First-principles data

When an isolated [100] nanowire with a diameter of 0.76 nm, made of orthorhombic Cu3Al (space group #59) (cell axes a < b, 16 atoms in the 1D unit cell (Al4Cu12), T 300 K, current parallel to the wire, sphere-projected) is calculated with r2SCAN, the share of the ballistic conductance (on the undercoordinated atoms) is 89.0 %.